First-principles data

| compound | system | method | remark | local spin population from Voronoi analysis [electrons] |
|---|---|---|---|---|
| Si | Cl–Se complex (Clᵢ–Se(Si)), charge 0, spin 1/2, about Cs symmetry, nucleus: Si with 4 Si at 2.35 to 2.37 Å, 5.82 Å from the atom with the most spin, mean of 2 alike | PBEsol on HSE06 geometries | probably depends on the cell's size; sensitive to the k-mesh | 0.006 |